CoTe2 (P-3m1): calculated and measured properties

Lattice constant a. Calculations give 3.764 Å with r2SCAN, 3.731 Å with PBEsol and 3.76 Å with rev-vdW-DF2. Measurements give 3.792 Å (CdI2 type, high-temperature form) and 3.784 Å (CdI2 type, quenched).

Lattice constant c. Calculations give 5.66 Å with r2SCAN, 5.356 Å with PBEsol and 5.483 Å with rev-vdW-DF2. Experiment gives 5.4 Å (CdI2 type (C6)).